formula, symmetry, case, theory, maximum first-shell Ti–neighbour separation r_max [Å], mean ε_trans [%]
HfTi2V3N6, C2/m, "ε_[001] = -2%, uniaxial", r2SCAN, 2.135, 0.412